Calculated properties

Calculations on a neutral N interstitial in NpAl2 (space group Fd-3m) (24-atom cell) with PBEsol (remark: doubtful) yield a maximum spin magnetic moment on a single atom of 2.679 Bohr magnetons.